Ir(CH2CHCH2)3 on the Si-terminated IrSi(011) surface (axes b < a < c) by detailed balance with unit sticking on rev-vdW-DF2 (remark: this method missed its lab check on binding energies) -> log10 of the desorption rate constant in s⁻¹ at 200 °C -4.8, log10 of the desorption rate constant in s⁻¹ at 300 °C -0.7, log10 of the desorption rate constant in s⁻¹ at 400 °C 2.1